At the DD-PBE0 on HSE06 geometries level, a complex of Sc incorporated on the Al sublattice and B incorporated on the Al sublattice in 2H-AlN (charge +1, spin 1/2, about Cs symmetry, nucleus: N with 3 Al at 1.89 to 1.93 Å, with the most spin) shows an isotropic ¹⁴N hyperfine coupling a of 24.7 MHz, an axial ¹⁴N hyperfine coupling b (A∥ = a + 2b) of 36.8 MHz, a quadrupole coupling eQVzz/h of ¹⁴N of 5.69 MHz and a net spin on the atom (in its Voronoi cell) of 0.813 electrons.